Simulation summary

[PBE+D3(BJ)] TiMoS4 (P-6m2), V substituting for Mo, 1 in 4: average DOS within approximately ±0.4 eV of the Fermi level = 0.389 states/eV per atom
[PBE+D3(BJ)] Ag4Li3Zn (Im-3m, #229) (remark: doubtful: it includes the strain energy of another functional's geometry): mixing energy relative to AgZn and AgLi in the Pm-3m structure = -28.38 meV atom⁻¹
[DFT (PBE)] K4Bi2O5 (Amm2, #38): formation enthalpy = -1.28 eV atom⁻¹
[PBE+D3(BJ)] SbGaSe2Te (R3m, #160), nanosheet, 3 ML (remark: doubtful): work function Φ = 4.15 eV
[DFT (PBEsol)] MnReGe2(001) surface (P21, #4), 14.4 Å thick film: specific surface energy = 2.27 J/m²
[DFT (r2SCAN)] Ga5PAs4 (R3m), (11-20) surface, 6.0 Å film (remark: doubtful: it includes the strain energy of another functional's geometry): specific surface energy = 0.78 J/m²
[PBE+D3] CdInAlO4 (R3m, #160), lead-on-indium substitution (Pb_In), +1.5% biaxial strain in the (0001) plane (indexed on the ordered cell), 1 in 4 (remark: doubtful): net spin magnetization integrated over the cell = 0.125 μB, maximum site-projected spin moment = 0.061 μB
[DFT (PBEsol)] Bi3SbS2Te4 (Cm) (remark: doubtful: it includes the strain energy of another functional's geometry): formation enthalpy = -0.23 eV atom⁻¹
[PBE+D3] Sn2GeSe6 (C2/m) (remark: doubtful: it includes the strain energy of another functional's geometry): formation enthalpy = -0.34 eV atom⁻¹
[PET-MAD-S 1.6 (machine-learned potential)] NbSn3S8, nanosheet: average in-plane Young's modulus of the sheet = 60.59 N/m
[optB86b-vdW] Cd3S2Se (Imm2), (010) surface, 18.8 Å film: calculated bandgap energy = 1.05 eV
[rev-vdW-DF2] Zn3CdCl8 (R-3m, #166), nanosheet, 1-layer: formation enthalpy = -1.17 eV atom⁻¹
[HSE03] CuPt-type InGaAs2: calculated bandgap energy = 0.34 eV; vs experiment: Ga0.5In0.5As (alloy, F-43m): band gap = 0.72 eV (polycrystal, 300 K, direct, n = 5e16 to 2.5e18 cm-3, photoconductivity)
[revTPSS] NiTi2 (Fm-3m, #225): average DOS within approximately ±0.4 eV of the Fermi level = 1.545 states/eV per atom
[DFT-LDA] Hf3S5Se (Cm, #8), nanosheet, 2 ML: ionisation energy = 6.19 eV
[PBE+D3(BJ)] InGaSe2 (R3m, #160), nanosheet, 1-layer (remark: doubtful): electron affinity (EA) = 4.24 eV
[DFT (PBEsol)] Si5Ge3 (P-43m, #215): volume = 20.9 Å3/atom
[DFT (PBE)] Ti2N2O(110) surface (Cmc21, #36), 10.3 Å thick film (remark: doubtful: it includes the strain energy of another functional's geometry): specific surface energy = 1.13 J/m²
[DFT (PBEsol)] CuPt-ordered GaAlAs2(11-20) surface, 4.0 Å thick film: specific surface energy = 0.62 J/m²
[DFT (r2SCAN)] Na8Se3S (Pm-3m): effective mass of electrons = 0.27 m₀
[SevenNet-l3i5 (machine-learned potential)] PtTe2(11-20) surface (P-3m1, #164), 6.1 Å thick film: specific surface energy = 0.56 J/m²
[DFT (PBEsol)] ZrTi3Te4P2, neutral Ti vacancy (site 2 of 3) in a sheet, 20-atom cell: average DOS within approximately ±0.4 eV of the Fermi level = 0.522 states/eV per atom
[DFT (r2SCAN)] SnPb2Se2Te (Immm), (100) surface, 8.7 Å film (remark: doubtful: it includes the strain energy of another functional's geometry): specific surface energy = 0.19 J/m²
[PW91] Al2Si2O7, (001)-oriented film, thickness ≈ 9 Å, indices referred to the ordered cell, Sc substituted for the outermost Al: electron affinity (EA) = 0.38 eV
[DFT (PBE)] TiMoN2(11-20) surface (P-6m2, #187), 4.3 Å thick film: work function Φ = 3.79 eV
[DFT (PBEsol)] zinc-blende GaAs(110) surface, 12.1 Å thick film: specific surface energy = 0.69 J/m²; vs experiment: surface energy = 0.87 J/m² ((110) face, fracture energy, fracture experiments)
[DFT (PBE)] Pt3S2Se4 (C2/m, #12), neutral antisite sulfur on the platinum sublattice (S_Pt) (site 2 of 2), relative to the pure elements, supercell of 27 atoms (remark: doubtful: it includes the strain energy of another functional's geometry): E_form = 1.96 eV
[DFT (PBE)] Mn3FeCo4B4 (Amm2) (remark: doubtful: it includes the strain energy of another functional's geometry): mixing energy relative to FeCoB and MnCoB in the Fmmm structure = -4.290 meV atom⁻¹
[DFT (PBE)] InGaN2 (I-42d, #122): volume = 13.8 Å3/atom
[PBE+D3(BJ)] HfSnTe3S (Pm), sheet, 1 layer (remark: doubtful): work function Φ = 5.24 eV
[DFT (PBEsol)] InGaS3 (Cc), (010) surface, 10.0 Å film: mean NN distance = 2.286 Å, geometric slab thickness excluding atomic radii = 8.749 Å, smallest interatomic separation = 2.115 Å
[DFT (PBEsol)] InAlBN3 (Cm): K0 = 162 GPa